First-principles data

DD-PBE0 on HSE06 geometries gives a pair made of a zirconium-on-aluminum substitution and a zirconium-on-aluminum substitution (ZrAl–ZrAl) in aluminum nitride (AlN) (charge -1, spin 1/2, about Cs symmetry, nucleus: Zr with 5 N at 2.11 to 2.62 Å, part of the defect and with the most spin) (remark: hardly checked against measurements for such a metal; much of the isotropic part may be the PAW potential's error; the isotropic part is numerically unsure by about 3 MHz; the orbital term is left out, and may be large; the isotropic part lacks core polarization) a ⁹¹Zr isotropic hyperfine coupling constant of 21.8 MHz.
HSE06 predicts that an iron-on-hafnium substitution (FeHf) in ordered Hf<sub>0.5</sub>Zr<sub>0.5</sub>O<sub>2</sub> (No. 7) (polar orthorhombic phase, Hf and Zr in alternate (001) planes, charge +1, spin 5/2, about C1 symmetry, nucleus: Zr with 7 O at 2.03 to 2.25 Å, 3.31 Å from the atom with the most spin) (remark: hardly checked against measurements for such a metal; a lower, rearranged state exists; the isotropic part is numerically unsure by about 3 MHz; the isotropic part lacks core polarization) has a ⁹¹Zr isotropic hyperfine coupling constant of -2.08 MHz.
r²SCAN on HSE06 geometries predicts that a pair made of a niobium-on-zirconium substitution and an oxygen self-interstitial (Nb<sub>Zr</sub>–O<sub>i</sub>) in m-zirconia (charge 0, spin 1/2, about C1 symmetry, nucleus: Zr with 8 O at 2.07 to 2.36 Å, 2.12 Å from the atom with the most spin) (remark: this charge is never the stable one; the isotropic part is numerically unsure by about 3 MHz; the isotropic part lacks core polarization; in a test radical the isotropic part was over 25% off the all-electron value) has a ⁹¹Zr isotropic hyperfine coupling constant of 14.3 MHz.
r²SCAN on HSE06 geometries predicts that N on O's site next to P on Si's site in ZrSiO4 (I41/amd) (charge +1, spin 1/2, about Cs symmetry, nucleus: Zr with 7 O at 2.12 to 2.42 Å and 1 N at 2.33 Å, 2.33 Å from the atom with the most spin) (remark: the isotropic part is numerically unsure by about 3 MHz; the isotropic part lacks core polarization; in a test radical the isotropic part was over 25% off the all-electron value) has a ⁹¹Zr isotropic hyperfine coupling constant of 8.17 MHz.
r²SCAN on HSE06 geometries predicts that a pair made of a zinc-on-aluminum substitution and a zirconium-on-aluminum substitution (ZnAl–ZrAl) in sapphire (alumina) (charge +1, spin 1/2, about C1 symmetry, nucleus: Zr with 6 O at 1.96 to 2.19 Å, part of the defect, 4.28 Å from the atom with the most spin) (remark: the isotropic part is numerically unsure by about 3 MHz; the isotropic part lacks core polarization; in a test radical the isotropic part was over 25% off the all-electron value) has a ⁹¹Zr isotropic hyperfine coupling constant of 0.27 MHz.